DFT results

Na2InAlSe4 in I-4 by PET-OMat-S (machine-learned potential) -> energy of formation -0.94 eV per atom
Sc6MnZnN2 in R32 by HSE06 (remark: doubtful: it includes the strain energy of another functional's geometry) -> energy of formation -0.97 eV per atom
BaSrMgGa2As4 in Cm by PBEsol -> energy of formation -0.72 eV per atom
C7H4BrNSe in P21 by SevenNet-0+D3(BJ) (machine-learned potential) -> energy of formation 0.06 eV per atom